MgB<sub>2</sub>C<sub>2</sub> (Pbcn, #60)
functional: diffusion Monte Carlo on cohesion (with LDA's fixed nodes, against r²SCAN+rVV10)
DMC correction to the cohesive energy: -0.21 eV/atom

Ti<sub>4</sub>VO<sub>5</sub> (C2/m, #12)
functional: r2SCAN
total magnetic moment per atom: 0.0 μ_B/atom

Mg<sub>5</sub>NiPdO<sub>8</sub> (Immm, #71)
functional: HSE06
maximum local moment m<sub>max</sub>: 1.68 μB
net magnetization: 0.00 T
energy gain of the FM state over the most stable alternative spin configuration: -43.5 meV per magnetic atom

BaCoN (Cmcm, #63), double counting: following, bands: r2scan, kelvin: 600
functional: r²SCAN+DMFT at 600 K, paramagnetic
DMFT spectral gap in the paramagnetic state: 0.0 eV

WMn<sub>4</sub>B<sub>2</sub> (Cmmm, #65)
functional: r2SCAN
remark: the magnetic order is undecided
maximum local moment m<sub>max</sub>: 2.40 μB
net magnetization: 0.00 T
Fermi-level spin polarization magnitude: 0.00 %
energy gain of the FM state over the most stable alternative spin configuration: -4 meV per magnetic atom

(010) Be<sub>3</sub>Zn<sub>3</sub>P<sub>4</sub> surface (Pmm2, #25)
functional: PBEsol
remark: perhaps lowered by a distortion
surface energy γ: 0.7 J m⁻²

W2S5 (R3m)
functional: r²SCAN+rVV10
total magnetic moment per atom: 0.0 μ_B/atom

InSi<sub>2</sub>Sb (P2<sub>1</sub>, #4)
functional: r²SCAN+rVV10
total magnetic moment per atom: 0.0 μ_B/atom